Simulation summary

Compound & Symmetry & System & Functional & Remark & Result \\
\hline
Ca4TiN4 & P-1 & -1% uniaxial strain along [001] & r²SCAN & - & directional harmonic mean hole mass ⟨1/mh*⟩⁻¹ 1.562 m_e; total energy per atom referenced to zero strain 0.442 meV/atom; uniaxial normal stress (compression negative) -0.811 GPa \\
ScGeBiTe4 & - & 2D slab, strained +1% along both in-plane axes & GGA-PBEsol & - & directional harmonic mean hole mass ⟨1/mh*⟩⁻¹ 0.467 m_e; total energy per atom referenced to zero strain 1.316 meV/atom; mean in-plane 2D stress (positive = tensile) 1.032 N/m \\
orthorhombic LaCu2BiO2S2 & Cmm2 & - & r²SCAN & doubtful & directional harmonic mean hole mass ⟨1/mh*⟩⁻¹ 1.578 m_e \\
alpha-silver gallium oxide & R-3m & +0.8% uniaxial deformation along [0001] & TASK & doubtful & directional harmonic mean hole mass ⟨1/mh*⟩⁻¹ 0.744 m_e \\
tetragonal Na2HgGeS4 & I-42m & - & r²SCAN & - & directional harmonic mean hole mass ⟨1/mh*⟩⁻¹ 1.500 m_e \\
NaCaPbNbO6 & F-43m & on the lattice of NaSrPbNbO6 & GGA-PBEsol & doubtful & directional harmonic mean hole mass ⟨1/mh*⟩⁻¹ 1.509 m_e \\
monoclinic TlNbOBr4 & C2 & +0.8% biaxial strain parallel to (010) & r2SCAN+rVV10 & - & directional harmonic mean hole mass ⟨1/mh*⟩⁻¹ 0.597 m_e; total energy per atom referenced to zero strain 0.315 meV/atom; mean biaxial stress (tension positive) 0.311 GPa \\
rhombohedral thallium bismuth chloride TlBiCl6 & R-3m & - & r²SCAN & doubtful & directional harmonic mean hole mass ⟨1/mh*⟩⁻¹ 2.025 m_e \\
trigonal ZrP2O6H2 & P-3m1 & -0.8% biaxial strain parallel to (0001) & r2SCAN+D3(BJ) & - & directional harmonic mean hole mass ⟨1/mh*⟩⁻¹ 1.829 m_e; total energy per atom referenced to zero strain 1.264 meV/atom; mean biaxial stress (tension positive) -1.797 GPa \\
monoclinic Sn2H2Cl4 & P21/c & - & rMS-RPBEl & - & directional harmonic mean hole mass ⟨1/mh*⟩⁻¹ 2.368 m_e \\
trigonal potassium iridium sulfide KIrS2 & P-3m1 & - & TM & - & directional harmonic mean hole mass ⟨1/mh*⟩⁻¹ 0.964 m_e \\
tetragonal bismuth gallium oxide BiGaO3 & P4mm & - & rev-vdW-DF2 & - & directional harmonic mean hole mass ⟨1/mh*⟩⁻¹ 0.729 m_e \\
tetragonal lead(II) molybdate & I41/a & at 16 GPa & LDA & - & directional harmonic mean hole mass ⟨1/mh*⟩⁻¹ 0.971 m_e \\
tetragonal AgCdPS4 & I-4 & - & TASK & - & directional harmonic mean hole mass ⟨1/mh*⟩⁻¹ 0.854 m_e \\
monoclinic CHP5O3 & Cc & - & r²SCAN & doubtful & directional harmonic mean hole mass ⟨1/mh*⟩⁻¹ 1.393 m_e \\
monoclinic ZrGe2Si3N8 & Pm & - & r²SCAN & doubtful & directional harmonic mean hole mass ⟨1/mh*⟩⁻¹ 1.443 m_e \\